First-principles data

We ran one-shot HSE06 on r2SCAN+rVV10 orbitals and geometries on a freestanding ZrO2 membrane with (001) faces and 8 cation layers, derived from the tetragonal P42/nmc polymorph (indexed with a = 3.6 Å, b = 3.6 Å, c = 5.2 Å, slab cell relaxed in plane, per-area values normalized to the as-cut area, no adsorbates) (remark: not checked against measurements) and found that its energy of the parent bulk crystal relative to the bulk monoclinic (P21/c) phase is 96.6 meV per cation.
When a freestanding HfO2 membrane with (001) faces and 6 cation layers, derived from the polar oIII polymorph (Pca2_1) (polar axis along c, uptake of 1 NH3 per face per 26 Å² cell, face polarity as cut) is calculated with PBEsol on r2SCAN+rVV10 geometries (remark: not checked against measurements), the energy of the parent bulk crystal relative to the bulk monoclinic (P21/c) phase is 60.0 meV per cation.